Calculated properties

Within r2SCAN+rVV10 shifted to the HSE06 gap, C14H9Cu2N5S2 (space group P21) is found to have a b-axis refractive index at 589 nm of 1.96, a c-axis refractive index at 589 nm of 2.04 and a refractive index n at 589 nm for polarisation normal to (100) of 2.42.

TaCs2I4Br2 (space group C2/m) was studied in r2SCAN+rVV10 shifted to the HSE06 gap, where its index of refraction at 589 nm along a principal axis tilted 15° from a equals 2.17, its b-axis refractive index at 589 nm equals 2.19 and its n (λ = 589 nm, E at 27° to c) equals 2.20.

strontium molybdenum trioxide (SrMoO3) (space group Ibam) was studied in r2SCAN+U shifted to the HSE06 gap, where its refractive index n_a at 589 nm equals 2.66, its b-axis refractive index at 589 nm equals 2.58 and its c-axis refractive index at 589 nm equals 1.49.

Within r2SCAN shifted to the HSE06 gap, Ba2AgPuO6 (space group C2/m) is found to have a refractive index at 589 nm nearly normal to the ac plane of 2.72, an index of refraction at 589 nm along a principal axis tilted 15° from a of 2.73 and a n (λ = 589 nm, E at 21° to c) of 2.74.